Computed values

Crystal & Symmetry & Theory & Remark & a [Å] & b lattice parameter [Å] & Unit-cell edge length c [Å] & Theoretical density [g/cc] & Nearest-neighbor distance averaged over all atoms [Å] & ∠(a, c) of the conventional cell [degrees] \\
\hline
MgMnS$_2$ & Cm, #8 & DFT-PBE & not the ground state & 6.292 & 3.636 & 6.617 & 3.305 & 2.596 & 107.9 \\